Calculated properties

PBE linear response, mean field gives VMnRh2 (Fm-3m) (transition: Curie) a mean-field Curie temperature from linear-response theory of 444 K.
PBE+U linear response, mean field gives VO2 (Pca21) (transition: Curie) a mean-field Curie temperature from linear-response theory of 318 K.